First-principles data

Within PBEsol, LaN3O9 in C2221 is found to have a calculated minimum direct band gap of 0.736 eV.